DFT results

RuGe (Pnma, no. 62); DFT-PBEsol; B_0 210 GPa
Cs3Cl2Br (P-6m2, no. 187); DFT (LDA); B_0 19 GPa